hybrid DFT (HSE06) gives Ba4LiAg3P4 (space group Imm2) an avg. distance from Li to its 3 NNs of 2.576 Å.